Computed values

HfTiS4 (Imma) by r2SCAN (remark: doubtful: the cell and its end members may not have kept one structure) => energy of mixing from TiS2 and HfS2 in the Fd-3m structure 10.77 meV/atom
Hf3TiS8 (R-3m) by HSE06 (remark: doubtful: it includes the strain energy of another functional's geometry) => energy of mixing from TiS2 and HfS2 in the Fd-3m structure 8.231 meV/atom